1. Sc$_3$Sb$_3$SeS$_2$Te$_6$, atomically thin sheet: r²SCAN (remark: doubtful: it includes the strain energy of another functional's geometry) mixing enthalpy ΔH$_{mix}$ with respect to ScSbSeTe$_2$ and ScSbSTe$_2$ in the same 2D structure 0.987 meV per atom